| formula | system | theory | remark | result |
|---|---|---|---|---|
| amorphous Si3N4 with surface densities of 4.3 NH2 and 4.3 NH per nm² | reaction N-H* + AsH3 → N-AsH2* + H2, 10 Pa gas pressure, 1.16 nm² cell | transition-state theory on HSE06-D3(BJ)//r²SCAN+rVV10 | r2SCAN+rVV10 missed its lab check on sticking probabilities; its edge-sharing tetrahedra may be unusually reactive; one patch of a glass that a learned potential made; the saddle covers only part of the step; the slab has a lower form | base-10 logarithm of the unimolecular rate constant from the adsorbed state in s⁻¹ at 250 °C -10.9 |
| pristine Ru(0001) | reaction Hf(NEtMe)4 → Hf(NEtMe)3* + NEtMe* (Hf(NEtMe)4 = tetrakis(ethylmethylamido)hafnium) at a full inhibitor layer of acetic acid (bound by AcOH → C2H3O2* + ½ H2; 7.6 per nm²), less one molecule per cell,, 10 Pa gas pressure, 1.57 nm² cell | transition-state theory on rev-vdW-DF2//r²SCAN+rVV10 | not checked against measurements; from a constrained structure, not a true saddle; with estimated vibrations | base-10 logarithm of the unimolecular rate constant from the adsorbed state in s⁻¹ at 250 °C -27.9 |
| pristine Cu(111) | reaction Hf(OtBu)4 → Hf(OtBu)3* + OtBu* (Hf(OtBu)4 = tetrakis(tert-butoxo)hafnium) at a full inhibitor layer of 3-hexyne (bound by hexyne → C6H9* + ½ H2; 2.7 per nm²), less one molecule per cell,, 10 Pa gas pressure, 1.48 nm² cell | transition-state theory on optB88-vdW//r²SCAN+rVV10 | not checked against measurements; the inhibitors move aside, over an unknown barrier; with estimated vibrations | base-10 logarithm of the unimolecular rate constant from the adsorbed state in s⁻¹ at 250 °C -7.7 |
| pristine Mo(110) | reaction [C6H5O]* + MoCl5 → Cl* + [C6H5O]MoCl4* at a full inhibitor layer of phenol (bound by phenol → C6H5O* + ½ H2; 2.6 per nm²), 10 Pa gas pressure, 1.54 nm² cell | transition-state theory on rev-vdW-DF2//r²SCAN+rVV10 | not checked against measurements; each molecule is taken to wait as the bound ion; the adsorbed precursor is ionized, so this holds only at about one per cell; with estimated vibrations | base-10 logarithm of the unimolecular rate constant from the adsorbed state in s⁻¹ at 400 °C 5.1 |
| pristine W(110) | reaction [C3H7O]* + HfCp(NMe2)3 → NMe2* + [C3H7O]Hf(C5H5)(NMe2)2 (HfCp(NMe2)3 = (cyclopentadienyl)tris(dimethylamido)hafnium) at a full inhibitor layer of isopropanol (bound by iPrOH → C3H7O* + ½ H2; 4.0 per nm²), less one molecule per cell,, 10 Pa gas pressure, 1.48 nm² cell | transition-state theory on rev-vdW-DF2//r²SCAN+rVV10 | not checked against measurements; from a constrained structure, not a true saddle; the top may be a constrained point on the way into the layer; with estimated vibrations | base-10 logarithm of the unimolecular rate constant from the adsorbed state in s⁻¹ at 250 °C -1.1 |
| a-Al2O3 (7.2 OH/nm²) | reaction O-[C4H12NSi]* + Mo(NMe2)4 → O-Mo(NMe2)3* + [C4H12NSi]NMe2 (Mo(NMe2)4 = tetrakis(dimethylamido)molybdenum) at a full inhibitor layer of bis(dimethylamino)dimethylsilane (bound by SiMe2(NMe2)2 + H* → SiC4H12N* + C2H7N; 1.8 per nm²), 10 Pa gas pressure, 1.11 nm² cell | transition-state theory on rev-vdW-DF2//r²SCAN+rVV10 | not checked against measurements; an unconfirmed saddle; its electronic state is in doubt; one patch of a glass that a learned potential made; the slab has a lower form; with estimated vibrations | base-10 logarithm of the unimolecular rate constant from the adsorbed state in s⁻¹ at 250 °C -16.8 |
| a-SiO2 (4.1 OH/nm²) | reaction O-[C2H6ClSi]* + HfCl4 → O-HfCl3* + [C2H6ClSi]Cl at a full inhibitor layer of dichlorodimethylsilane (bound by SiMe2Cl2 + H* → SiC2H6Cl* + HCl; 2.8 per nm²), 10 Pa gas pressure, 1.45 nm² cell | transition-state theory on rev-vdW-DF2//r²SCAN+rVV10 | not checked against measurements; one patch of a glass that a learned potential made; the slab has a lower form; with estimated vibrations | base-10 logarithm of the unimolecular rate constant from the adsorbed state in s⁻¹ at 250 °C -5.6 |
| a-HfO2 (6.7 OH/nm²) | reaction [C4H10O3P]H* + MoCl5 → [C4H10O3P]MoCl4* + HCl at a full inhibitor layer of butylphosphonic acid (bound by BuPO3H2 + OH* → PC4H10O3* + H2O; 3.3 per nm²), 10 Pa gas pressure, 1.19 nm² cell | transition-state theory on HSE06-D3(BJ)//r²SCAN+rVV10 | not checked against measurements; an unconfirmed saddle; one patch of a glass that a learned potential made; with estimated vibrations | base-10 logarithm of the unimolecular rate constant from the adsorbed state in s⁻¹ at 400 °C 5.8 |
| amorphous MoO3 with 4.1 × 10¹⁴ OH/cm² (model of Mo native oxide) | reaction Ru(EtCp)(NC4H4) → C11H12NRu* + H* (by C-H scission; Ru(EtCp)(NC4H4) = (ethylcyclopentadienyl)(pyrrolyl)ruthenium), 10 Pa gas pressure, 1.46 nm² cell | transition-state theory on rev-vdW-DF2//r²SCAN+rVV10 | this method missed its lab check on sticking probabilities; an upper limit; from a constrained structure, not a true saddle; its electronic state is in doubt; one patch of a glass that a learned potential made; with estimated vibrations | base-10 logarithm of the unimolecular rate constant from the adsorbed state in s⁻¹ at 250 °C -14.4 |
| hydroxylated monoclinic ZrO2(-111), with 4.5 bridging OH per nm² | reaction C3H9Si* + H2 → C3H10Si + H* at a full inhibitor layer of (dimethylamino)trimethylsilane (bound by SiMe3(NMe2) + H* → SiC3H9* + C2H7N; 3.0 per nm²), 1.33 nm² cell, gas at 10 Pa | transition-state theory on HSE06-D3(BJ)//r²SCAN+rVV10 | r2SCAN+rVV10 missed its lab check on layers' densities and losses; with estimated vibrations | base-10 logarithm of the unimolecular rate constant from the adsorbed state in s⁻¹ at 250 °C -10.8 |
| Si(100)-(2×1), with one H on each dimer atom | reaction Si-H* + Mo(C6H6)2 → Si-Mo(C6H6)(C6H6·H)*, 1.18 nm² cell, gas at 10 Pa | transition-state theory on optB88-vdW//r²SCAN+rVV10 | r2SCAN+rVV10 missed its lab check on sticking probabilities; a lower path may exist; with estimated vibrations | base-10 logarithm of the unimolecular rate constant from the adsorbed state in s⁻¹ at 250 °C -6.8 |
| bare TiN(100) | reaction [C2H5O]* + RuCp2 → C5H5* + [C2H5O]Ru(C5H5) (RuCp2 = bis(cyclopentadienyl)ruthenium) at a full inhibitor layer of ethanol (bound by EtOH → C2H5O* + ½ H2; 6.7 per nm²), less one molecule per cell,, 1.78 nm² cell, gas at 10 Pa | transition-state theory on rev-vdW-DF2//r²SCAN+rVV10 | not checked against measurements; a lower path may exist; from a constrained structure, not a true saddle; its electronic state is in doubt; with estimated vibrations | base-10 logarithm of the unimolecular rate constant from the adsorbed state in s⁻¹ at 250 °C -32.9 |
| Cu2O(100) with 5.6 bridging OH/nm² (model of native copper oxide) | reaction O-H* + RuO4 → O* and (RuO4·H)*, 10 Pa gas pressure, 1.43 nm² cell | transition-state theory on optB88-vdW//r²SCAN+rVV10 | r2SCAN+rVV10 missed its lab check on sticking probabilities; an electron probably moves on adsorption; its electronic state is in doubt | base-10 logarithm of the unimolecular rate constant from the adsorbed state in s⁻¹ at 250 °C 6.2 |
| pristine Co(0001) | reaction MoO2Cl2 → MoOCl2* + O*, 10 Pa gas pressure, 0.84 nm² cell | transition-state theory on optB88-vdW//r²SCAN+rVV10 | r2SCAN+rVV10 missed its lab check on sticking probabilities; with estimated vibrations | base-10 logarithm of the unimolecular rate constant from the adsorbed state in s⁻¹ at 250 °C 5.8 |
| amorphous WO3 with an OH density of 4.1 nm⁻², as a model of native W oxide | reaction Hf(NMe2)4 → Hf(NMe2)3* + NMe2* (Hf(NMe2)4 = tetrakis(dimethylamido)hafnium), 10 Pa gas pressure, 1.46 nm² cell | transition-state theory on optB88-vdW//r²SCAN+rVV10 | r2SCAN+rVV10 missed its lab check on sticking probabilities; a lower path may exist; one patch of a glass that a learned potential made; with estimated vibrations | base-10 logarithm of the unimolecular rate constant from the adsorbed state in s⁻¹ at 250 °C 7.6 |
| a-TiO2 (4.1 OH/nm²) | reaction Ru(tmm)(CO)3 → Ru(tmm)(CO)2* + CO (Ru(tmm)(CO)3 = tricarbonyl(trimethylenemethane)ruthenium) at a full inhibitor layer of ethanol (bound by EtOH + OH* → C2H5O* + H2O; 4.1 per nm²), 10 Pa gas pressure, 1.46 nm² cell | transition-state theory on optB88-vdW//r²SCAN+rVV10 | not checked against measurements; one patch of a glass that a learned potential made; with estimated vibrations | base-10 logarithm of the unimolecular rate constant from the adsorbed state in s⁻¹ at 250 °C -6.1 |
| amorphous Ta2O5 with 4.7 OH per nm² | reaction O-H* + Hf(MeCp)2Me2 → O-Hf(MeCp)Me2* + MeCpH (Hf(MeCp)2Me2 = dimethylbis(methylcyclopentadienyl)hafnium), 1.27 nm² cell, gas at 10 Pa | transition-state theory on ωB97M-V//r²SCAN+rVV10 | r2SCAN+rVV10 missed its lab check on sticking probabilities; one patch of a glass that a learned potential made; the slab has a lower form; with estimated vibrations | base-10 logarithm of the unimolecular rate constant from the adsorbed state in s⁻¹ at 250 °C -2.4 |
| Ge(100)-(2×1), with one H on each dimer atom | reaction Ge-H* + SiH3Cl → Ge-SiH2Cl* + H2, 1.28 nm² cell, gas at 10 Pa | transition-state theory on HSE06-D3(BJ)//r²SCAN+rVV10 | r2SCAN+rVV10 missed its lab check on sticking probabilities; with estimated vibrations | base-10 logarithm of the unimolecular rate constant from the adsorbed state in s⁻¹ at 250 °C -5.9 |